Simulation summary

According to DFT (r2SCAN), an O atom (bonded to 4 In; 3.72 Å from the defect) at interstitial H (charge -1; as H on metal; nearest metals In at 1.8 Å, In at 2.0 Å, Zn at 2.5 Å, Zn at 2.7 Å and In at 2.9 Å) in amorphous In-Ga-Zn oxide (In:Ga:Zn = 5:1:3) (remark: not checked against measurements; a learned potential made the glass; usually not the lowest form at this charge; without the cell's charged background, about 0.2 eV higher per unit of positive charge; with the core hole its sign may differ) has an O 1s binding energy shift without final-state effects, relative to the O average in the defect-free film of -0.10 eV and a ΔEB(O 1s, initial state) with respect to the same site in the defect-free cell of -0.17 eV.

At the r2SCAN+rVV10 level, one Kr atom in glassy MgAl2O4 (at one cell's bottleneck, in a ring of 5 Al, 1 Mg and 6 O atoms, centred 1.3 Å from the nearest atom of the undisturbed glass, closest contact Kr to O 2.50 Å) (remark: a learned potential made the glass; bonds of the glass change; a lower path may be missing) shows a hop distance over the barrier of 3.1 Å, a net displacement of the most displaced host atom in the barrier-crossing event of 1.3 Å, an ETS − E(shallower site) for that single hop at coarser settings of 0.19 eV and an Em of that single hop from its lower-energy site (coarser settings) of 1.92 eV.

According to rev-vdW-DF2//r2SCAN+rVV10, the reaction SnH4(g) + H* → SnH3* + H2(g) (exchange with a surface group; the molecule's Sn atom gives one of its own H atoms to the leaving group, and takes the surface's) at a surface Si atom at a step's edge on H-covered Si(001)-2×1 with unrebonded SB steps (4.73 nm² cell) (remark: not checked against measurements) has an activation energy from the adsorbed state of 1.84 eV, a saddle-point energy relative to the separated reactants of 1.62 eV, an Ea,rev (from adsorbed products) of 2.01 eV and a maximum uphill energy along the full pathway through desorption, from any state to any later one of 1.84 eV.

According to PBEsol (partly with r2SCAN force constants) + T-matrix and Boltzmann transport, interstitial Pt in ZB InP (with 1 × 10²⁰ cm⁻³ of charge-neutral defects) (remark: the same calculation in r2SCAN missed its lab check; from a small supercell, whose images affect the defect strongly; rough, as an atom is too loosely held to be harmonic) has a lattice thermal conductivity κL at 300 K for a boundary mean free path of 20 nm of 2.87 W/(m·K), a lattice thermal conductivity κL at 300 K for a boundary mean free path of 100 nm of 4.87 W/(m·K) and a lattice thermal conductivity κL at 300 K for a boundary mean free path of 1000 nm of 6.82 W/(m·K).

According to PBEsol ΔSCF on HSE06 geometries, an O atom (bonded to 3 Al at 1.78 to 1.88 Å; 2.5 Å from the defect's centre; 3.1 Å into the amorphous Al2O3 from the interface) at an O vacancy (charge 0; 3.7 Å into the amorphous Al2O3 from the interface) in a stack of amorphous Al2O3 film on amorphous SiO2 (remark: atoms' shifts narrowly missed their lab check; one small model of the interface) has a ΔEB(O 1s) referenced to the average line position inside the a-Al2O3 layer without the defect of -0.42 eV, an initial-state O 1s CLS vs. the mean line of the defect-free a-Al2O3 interior of -0.11 eV and a screening contribution to the O 1s binding-energy shift with respect to the average inside the a-Al2O3 without the defect of -0.31 eV.

At the LAK ΔSCF on r2SCAN geometries level, a Ga atom (neighbours O at 1.90, 1.95, 1.98 and 2.03 Å; H at 1.69 Å; nearest metal Zn at 2.82 Å; 1.69 Å from the defect) at an O vacancy with one H 3.9 Å away (charge -1; as H on metal; the missing O was bonded to 1 Ga and 3 Zn; the metals nearest to the vacant site are Ga at 1.6 Å, Zn at 1.6 Å, Ga at 2.0 Å, Ga at 3.2 Å and Ga at 3.3 Å) in amorphous indium gallium zinc oxide with an atomic ratio of In:Ga:Zn = 1:3:2 (remark: not checked against measurements; a learned potential made the glass; it may ionize in a larger cell; metals trap two of the electrons, and in HSE06 such forms are almost never as stable as charge +1; without the cell's charged background, about 0.2 eV higher per unit of positive charge) shows a Ga 2p binding energy relative to the average for gallium in the defect-free film of 0.03 eV.

According to optB88-vdW//rev-vdW-DF2, SiH2Cl2 adsorbed on Si-terminated TaSi2(10-12) precovered with 3.9 N(CH3)2 per nm² (1.53 nm² cell) (remark: the same calculation in rev-vdW-DF2 missed its lab check on clean surfaces; an adsorbed state may be short-lived; it may split as it lands) has an adsorption energy E_ads (negative = bound) of -0.48 eV.

At the DFT (r2SCAN) level, an O atom (neighbours Ga at 1.81 Å (which has 3 O), Ga at 1.82 Å (4 O), Zn at 2.05 Å (5 O); 3.06 Å from the defect) at an O vacancy holding one H (charge 0; as H on metal; the missing O was bonded to 2 Ga and 1 Zn; nearest metals Ga at 1.6 Å, Ga at 1.9 Å, Zn at 2.3 Å, Ga at 3.0 Å and Ga at 3.3 Å) in amorphous gallium zinc oxide with an atomic Ga:Zn ratio of 5:1 (remark: not checked against measurements; a learned potential made the glass; this form is never the stable one in HSE06) shows a contact hyperfine parameter for O-17 of -25.7 MHz, a ¹⁷O hyperfine principal value (smallest in magnitude) of -13.8 MHz, an intermediate-magnitude principal component of the oxygen-17 hyperfine interaction of -14.2 MHz and a largest-magnitude ¹⁷O A-tensor principal component of -49.2 MHz.

According to r2SCAN+rVV10, the reaction H(surface) + 1/2 Br2(g) → Br(surface) + 1/2 H2(g) on H-terminated Ge(100)-(2×1), one H per dimer atom, after substituting Br for 4.7 H per nm² (1.28 nm² slab cell) (remark: this method missed its lab check on metals) has an average ΔE of reaction over the coverage range from zero to the present coverage of -1.35 eV.

According to r2SCAN ΔSCF, Ca at the Zr position neighboring Ge at the Zr position in monoclinic ZrO2 in P21/c (charge -2, atom: Ge with 6 O at 1.82 to 2.08 Å, part of the defect) (remark: such values missed their lab check) has a Ge 2p BE shift referenced to the germanium-on-zirconium defect with charge 0 of -0.45 eV, an initial-state component of the Ge 2p XPS chemical shift, referenced to germanium substituting for zirconium in the 0 charge state of -0.46 eV and a core-hole screening contribution to the Ge 2p binding-energy shift with respect to substitutional Ge_Zr with charge 0 of 0.01 eV.

According to DFT (r2SCAN), yttrium-doped Hf0.25Zr0.75O2 in the polar Pca2_1 phase, Y on 6.25% of cation sites with compensating V_O on 1.56% of O sites (cell and ions relaxed to zero stress, single Zr23Hf7Y2O63 SQS cell) (remark: not checked against measurements) has a computed bandgap (counting any defect levels) of 3.87 eV.

At the rev-vdW-DF2 level, a 6-atom Fe cluster on hydroxylated monoclinic HfO2(-111), with 2.3 terminal OH and 2.3 bridging OH per nm² (lowest form found, unreacted with the surface) (remark: the same calculation in r2SCAN+rVV10 missed its lab check; rests on an intact structure that is metastable against reacting with the surface) shows an island binding energy per atom with respect to well-separated adatoms (> 0 if bound) of 1.41 eV, an energy cost of splitting off one atom as an isolated adatom of 1.69 eV, an energy per atom relative to the bulk metal of 1.81 eV, a per-atom atomisation energy of the adsorbed cluster into gas-phase atoms, leaving the clean slab of 3.22 eV, a ΔE of fission into supported clusters of size 4 and 2 of 2.01 eV and a ΔE of fission into supported clusters of size 3 and 3 of 2.06 eV.